First-principles data

We ran PBEsol on SrMnSO6 (P312) and found that its hole mass (harmonic mean over directions) is 2.496 m_e, its shear modulus (Hill average) is 62.57 GPa, its Young's modulus (Hill average) is 161.6 GPa, its elastic constant C11 is 282.1 GPa, its elastic constant C12 is 118.5 GPa and its elastic constant C13 is 63.94 GPa.

When lead(II,IV) oxide (Pb3O4) (Pbam) (+1% biaxial strain parallel to (001), zero out-of-plane strain) is calculated with r2SCAN, the hole mass (harmonic mean over directions) is 0.596 m_e, the energy relative to the unstrained cell is 0.924 meV/atom and the mean in-plane stress, positive in tension is 0.836 GPa.

We ran GLLB-SC on COSe (R3m) (+1.5% equibiaxial strain in (10-10)) (remark: doubtful) and found that its hole mass (harmonic mean over directions) is 3.022 m_e.

When rutile tin dioxide (+3% biaxial strain parallel to (100), zero out-of-plane strain) is calculated with PBEsol (remark: doubtful: the gap is so narrow that the bands may be inverted), the hole mass (harmonic mean over directions) is 2.203 m_e.

We ran AM05 on InAlPAs (Pmm2) (at a pressure of 1.5 GPa) and found that its hole mass (harmonic mean over directions) is 0.199 m_e.

We ran r2SCAN on Li2Ga2Se3Te (C2) and found that its hole mass (harmonic mean over directions) is 0.465 m_e, its shear modulus (Hill average) is 18.00 GPa, its Young's modulus (Hill average) is 46.47 GPa, its Poisson's ratio (Hill average) is 0.291 and its longitudinal speed of sound in a polycrystal is 3.765 km/s.

We ran r2SCAN+D3(BJ) on zirconium molybdate (ZrMo2O8) (P-3m1) and found that its hole mass (harmonic mean over directions) is 2.840 m_e.

We ran r2SCAN+D3(BJ) on AlSnO3 (P-31m) and found that its hole mass (harmonic mean over directions) is 0.548 m_e.